Zr3TiS8, sheet, on the lattice of HfZr3S8 by DFT-PBE → hole mass (harmonic mean over directions) 0.243 m_e
ordered SnS1.25Se0.75 [P3m1, trigonal] by PBE+D3(BJ) (remark: doubtful) → hole mass (harmonic mean over directions) 0.454 m_e
h-BN [P6_3/mmc, hexagonal] by MS2 (remark: doubtful) → hole mass (harmonic mean over directions) 1.001 m_e
HfGeO4 [I41/a], -1.5% uniaxial strain along [100], other dimensions held by RPBE (remark: doubtful) → hole mass (harmonic mean over directions) 1.384 m_e
ordered In0.5Sc0.5N [Cm, monoclinic] by DFT-PBEsol (remark: doubtful) → hole mass (harmonic mean over directions) 2.049 m_e
ordered MgGe0.5Si0.5O3 [R3, rhombohedral] by AM05 → hole mass (harmonic mean over directions) 2.232 m_e
BeCd3S3Se [P3m1, trigonal] by DFT-PBEsol → hole mass (harmonic mean over directions) 0.398 m_e
corundum-type Ga2O3 by DFT (LDA) → hole mass (harmonic mean over directions) 1.367 m_e
cotunnite (PbCl2) [Pnma, orthorhombic], +2.25% biaxial strain in the (010) plane by DFT (r2SCAN) (remark: doubtful) → hole mass (harmonic mean over directions) 2.581 m_e
ordered WS0.5Se1.5, sheet, +0.8% uniaxial strain in its plane, at right angles to a shortest lattice vector by GFN1-xTB (tight binding) → hole mass (harmonic mean over directions) 0.779 m_e, energy relative to the unstrained cell 0.648 meV/atom, uniaxial stress, positive in tension 0.838 N/m
Sn2CaPbO6 [P4/mmm, tetragonal] by rev-vdW-DF2 (remark: doubtful) → hole mass (harmonic mean over directions) 1.820 m_e
ordered Mg0.25Zn0.75O [Pm, monoclinic] by DFT-PBE → hole mass (harmonic mean over directions) 0.635 m_e
GaB3N3P [Pmm2], at 4 GPa by GFN1-xTB (tight binding) → hole mass (harmonic mean over directions) 0.627 m_e
HfGeSi2O8 [I-4m2, tetragonal] by MS2 → hole mass (harmonic mean over directions) 2.000 m_e
GaS [P6_3mc, hexagonal] by r²SCAN+rVV10 → hole mass (harmonic mean over directions) 0.426 m_e
ordered Sn0.2Si0.8C [I-4m2, tetragonal] by vdW-DF-C09 (remark: doubtful) → hole mass (harmonic mean over directions) 0.535 m_e
TaBiCa2O6 [I4/m, tetragonal], at 4 GPa by DFT (LDA) → hole mass (harmonic mean over directions) 0.459 m_e
NbPb2ScO6 [Pmm2, orthorhombic], -0.8% uniaxial strain along [010] by DFT-PBEsol (remark: doubtful) → hole mass (harmonic mean over directions) 0.533 m_e
ZrSi3O8 [Fmm2, orthorhombic], +3% biaxial strain in the (100) plane, other dimensions held by DFT (r2SCAN) (remark: doubtful) → hole mass (harmonic mean over directions) 1.929 m_e
anatase (TiO2), at 9 GPa by DFT-PBE → hole mass (harmonic mean over directions) 1.418 m_e; vs experiment: TiO2 (anatase, I41/amd) at ambient pressure: hole mass = 0.8 m_e
Zn2CdS2Te [Imm2, orthorhombic], on the lattice of MgZn2S2Te by DFT-PBE → hole mass (harmonic mean over directions) 0.521 m_e
cubic ZrO2 [Fm-3m] by r²SCAN+rVV10 → hole mass (harmonic mean over directions) 0.704 m_e
AuAsSSe [R3m, rhombohedral], at 3 GPa by DFT-PBEsol → hole mass (harmonic mean over directions) 0.499 m_e
KAu3S2 [C2/m], -0.75% biaxial strain in the (001) plane by PBE+D3 (remark: doubtful) → hole mass (harmonic mean over directions) 1.872 m_e
In3GaSe3S [P3m1], at 8 GPa by PBEsol+D3 → hole mass (harmonic mean over directions) 0.322 m_e
AgRbO [I4/mmm, tetragonal], -1% biaxial strain in the (100) plane by WC (remark: doubtful) → hole mass (harmonic mean over directions) 3.810 m_e
ordered Sc0.6In0.4N [R-3m, rhombohedral] by DFT-PBE → hole mass (harmonic mean over directions) 0.410 m_e
SnSi5C6 [C2, monoclinic] by DFT-PBEsol → hole mass (harmonic mean over directions) 0.521 m_e
8H-ZnS [P63mc], -1.5% biaxial strain in the (10-10) plane, other dimensions held by DFT-PBE → hole mass (harmonic mean over directions) 0.407 m_e, energy relative to the unstrained cell 5.579 meV/atom, mean in-plane stress, positive in tension -2.637 GPa; vs experiment: unstrained ZnS (phase not stated): hole mass = 0.59 m_e
CsCNS [Pnma, orthorhombic] by r²SCAN+rVV10 → hole mass (harmonic mean over directions) 4.055 m_e
HfSi3O8 [C2, monoclinic], on the lattice of GeSi3O8 by r²SCAN+rVV10 (remark: doubtful) → hole mass (harmonic mean over directions) 3.073 m_e
GaSc2N3 [P-3m1, trigonal] by LAK → hole mass (harmonic mean over directions) 0.752 m_e